First-principles data

Crystal; Space group; System; Theory; Ionization energy [eV]
(100)-oriented ordered Cd0.2Zn0.8Te surface; I-4m2; 4.4 Å thick film; DFT-PBE; 5.32